Computed values

crystal, space group, theory, result, measured
tetragonal KAgS, P4/nmm, rev-vdW-DF2, density ρ 4.26 g/cm3; E_compound − E_competing phases 39 meV/atom, -
TiNb6Se13, P63/m, r²SCAN+rVV10, density ρ 6.29 g/cm3; E_compound − E_competing phases 17 meV/atom; cohesion energy 5.10 eV per atom; DOS at EF 0.31 per eV per atom, -
Cu2O, C2/m, r²SCAN+U+rVV10, density ρ 6.23 g/cm3, "Cu2O (cuprite, Pn-3m): density = 6.15 g/cm³"
monoclinic TlCa₂W₂ReO₁₂, C2/c, r²SCAN, density ρ 6.59 g/cm3; E_compound − E_competing phases 22 meV/atom; cohesion energy 5.99 eV per atom, -
trigonal Zr₅N₆, P3̄m1, r²SCAN, density ρ 6.64 g/cm3; E_compound − E_competing phases 77 meV/atom; cohesion energy 6.99 eV per atom; DOS at EF 0.15 per eV per atom, -
cubic Ba₄Ru₆O₁₉, I23, SCAN, density ρ 5.83 g/cm3, -
WNiPt, P21/m, r²SCAN, density ρ 17.62 g/cm3; E_compound − E_competing phases 19 meV/atom; cohesion energy 6.30 eV per atom; DOS at EF 0.49 per eV per atom, -
NiAsSe, Pmn21, r²SCAN+rVV10, density ρ 6.96 g/cm3; E_compound − E_competing phases -19 meV/atom; cohesion energy 3.90 eV per atom; DOS at EF 0.60 per eV per atom, "NiAsSe (jolliffeite, Pa-3): density = 7.1 g/cm³"
orthorhombic TiTa₂N₅, Cmcm, r²SCAN, density ρ 7.98 g/cm3; E_compound − E_competing phases 240 meV/atom; cohesion energy 6.67 eV per atom; DOS at EF 0.44 per eV per atom, -
orthorhombic BaAg₂SiSe₄, I222, r²SCAN+rVV10, density ρ 5.61 g/cm3; E_compound − E_competing phases -13 meV/atom; cohesion energy 3.94 eV per atom, "BaAg2SiSe4 (tetragonal, I-42m): density = 5.631 g/cm³ (calculated from X-ray cell)"
orthorhombic CaAl₂S₄ (calcium thioaluminate), Fddd, r²SCAN, density ρ 2.41 g/cm3; E_compound − E_competing phases -47 meV/atom; cohesion energy 4.65 eV per atom, -
orthorhombic Fe₂CoSn₃, Cmmm, r²SCAN, density ρ 7.99 g/cm3; E_compound − E_competing phases 167 meV/atom; cohesion energy 3.89 eV per atom; DOS at EF 0.56 per eV per atom, -